First-principles data

Task: estimate the r2SCAN+rVV10 with HSE06 band edges result for BeO(10-10)/KTbS₂(10-14) (remark: 4f levels left out).
Answer: valence band offset of BeO with respect to KTbS₂ -2.53 eV and conduction band offset of BeO with respect to KTbS₂ 3.92 eV

Task: estimate the r2SCAN+rVV10 with HSE06 band edges result for LaBi(100) on HfSiO₄(110) (remark: this method failed a lab check: a barrier's change between two metals on one substrate).
Answer: electron barrier height 1.64 eV and hole barrier height 5.65 eV